First-principles data

Compound & Case & Functional & Remark & C_Q(¹⁷O) [MHz] & Quadrupolar asymmetry \\
\hline
amorphous InGaZnO$_4$ generated with a cooling rate of 270 K/ps & O atom (bonded to 1 In and 3 Ga; 2.96 Å from the defect) at interstitial H (charge -1; as H on metal; nearest metals Ga at 1.5 Å, Zn at 2.5 Å, In at 2.6 Å, Zn at 2.9 Å and In at 3.3 Å) & r2SCAN meta-GGA & such values missed their lab check; a learned potential made the glass; usually not the lowest form at this charge & 3.22 & 0.81 \\